Calculated properties

When a (10-11)-oriented mitrofanovite Pt₃Te₄ surface [R-3m, No. 166] (6.9 Å thick film) is calculated with DFT-PBE, the mean density of states in a window of roughly ±0.2 eV centred on E_F is 0.436 states/eV per atom.

We ran DFT (LDA) on a (110)-oriented tetragonal NiCuAl₂ surface [P4/mmm, No. 123] (8.3 Å thick film) and found that its mean density of states in a window of roughly ±0.2 eV centred on E_F is 0.353 states/eV per atom.

When a sheet of monoclinic HfSnS₂Se₂ [P2/m, No. 10] (2 monolayers) is calculated with DFT (LDA) (remark: doubtful), the mean density of states in a window of roughly ±0.2 eV centred on E_F is 0.182 states/eV per atom.

We ran DFT-PBE on a (110) film of MnO (manganese(II) oxide) (thickness ≈ 9 Å) (remark: not the ground state) and found that its mean density of states in a window of roughly ±0.2 eV centred on E_F is 0.573 states/eV per atom, its spin polarization P close to the Fermi level is 19.29 % and its largest atomic spin magnetic moment is 4.357 μ_B.

When a (110)-oriented orthorhombic Si₃C surface [Imm2, No. 44] (12.9 Å thick film) is calculated with DFT-PBEsol, the mean density of states in a window of roughly ±0.2 eV centred on E_F is 0.156 states/eV per atom.

We ran DFT (r2SCAN) on a (001)-oriented orthorhombic Ir₂Co₃ surface [Immm, No. 71] (12.9 Å thick film) and found that its mean density of states in a window of roughly ±0.2 eV centred on E_F is 1.125 states/eV per atom, its spin polarization P close to the Fermi level is -38.56 % and its largest atomic spin magnetic moment is 2.081 μ_B.

When a (111)-oriented L12 MgAg₃ surface (9.4 Å thick film) is calculated with DFT (LDA) (remark: doubtful), the mean density of states in a window of roughly ±0.2 eV centred on E_F is 0.463 states/eV per atom.

When a (100)-oriented tetragonal Ni₃Fe surface [I4/mmm, No. 139] (3.5 Å thick film) is calculated with DFT-PBEsol, the mean density of states in a window of roughly ±0.2 eV centred on E_F is 1.225 states/eV per atom, the spin polarization P close to the Fermi level is -67.47 % and the largest atomic spin magnetic moment is 2.968 μ_B.

We ran DFT (r2SCAN) on the (010) surface of W3Mo [Cmmm] (4.4 Å film) and found that its mean density of states in a window of roughly ±0.2 eV centred on E_F is 0.909 states/eV per atom.

We ran DFT (LDA) on a sheet of hexagonal NbSeTe [P6₃mc, No. 186] (3 monolayers) and found that its mean density of states in a window of roughly ±0.2 eV centred on E_F is 1.027 states/eV per atom.

When a (100)-oriented orthorhombic Mn₂FeSn surface [Ama2, No. 40] (4.3 Å thick film) is calculated with DFT-PBE (remark: doubtful), the mean density of states in a window of roughly ±0.2 eV centred on E_F is 1.038 states/eV per atom.

When a (001)-oriented alpha-molybdenum disilicide surface (15.6 Å thick film) is calculated with DFT (LDA), the mean density of states in a window of roughly ±0.2 eV centred on E_F is 0.260 states/eV per atom.

When the (001) face of Nb (niobium) (4.9 Å thick film) is calculated with WC, the mean density of states in a window of roughly ±0.2 eV centred on E_F is 0.921 states/eV per atom.

We ran DFT-PBEsol on the (010) surface of HfGe2 [Cmcm] (14.7 Å film) and found that its mean density of states in a window of roughly ±0.2 eV centred on E_F is 0.334 states/eV per atom.

When the (11-20) surface of EuGeN2 [P3m1] (3.5 Å film) is calculated with DFT-PBEsol (remark: doubtful), the mean density of states in a window of roughly ±0.2 eV centred on E_F is 0.841 states/eV per atom and the spin polarization P close to the Fermi level is 80.45 %.

When rhombohedral NiAl₆ [R-3m, No. 166] is calculated with DFT (r2SCAN), the mean density of states in a window of roughly ±0.2 eV centred on E_F is 0.369 states/eV per atom.

We ran DFT-PBEsol on orthorhombic TaV [Cmmm, No. 65] and found that its mean density of states in a window of roughly ±0.2 eV centred on E_F is 1.717 states/eV per atom and its mean Fermi velocity ⟨v_F⟩ is 3.915 10⁵ m/s.

We ran r2SCAN+D3(BJ) on the (110) surface of AgSe [F-43m] (19.0 Å film) and found that its mean density of states in a window of roughly ±0.2 eV centred on E_F is 0.851 states/eV per atom.

We ran DFT-PBEsol on a (110) film of SrHg (thickness ≈ 8 Å) and found that its mean density of states in a window of roughly ±0.2 eV centred on E_F is 0.904 states/eV per atom.

When Ni3Te2 [P21/m] is calculated with DFT (r2SCAN), the mean density of states in a window of roughly ±0.2 eV centred on E_F is 0.826 states/eV per atom.

When a (0001)-oriented hcp nickel surface (10.2 Å thick film) is calculated with DFT-PBE, the mean density of states in a window of roughly ±0.2 eV centred on E_F is 2.066 states/eV per atom, the spin polarization P close to the Fermi level is -83.22 % and the largest atomic spin magnetic moment is 0.644 μ_B.

When a (110)-oriented CsCl-type MnPd surface (17.4 Å thick film) is calculated with DFT-PBEsol (remark: not the ground state), the mean density of states in a window of roughly ±0.2 eV centred on E_F is 0.493 states/eV per atom and the spin polarization P close to the Fermi level is -38.04 %.

We ran DFT (r2SCAN) on the (10-10) face of hexagonal TiO (titanium monoxide) [P-62m, No. 189] (7.1 Å thick film) and found that its mean density of states in a window of roughly ±0.2 eV centred on E_F is 0.610 states/eV per atom.

We ran LDA+SOC on tetragonal LaBC [I4mm, No. 107] and found that its mean density of states in a window of roughly ±0.2 eV centred on E_F is 0.579 states/eV per atom and its mean Fermi velocity ⟨v_F⟩ is 3.158 10⁵ m/s.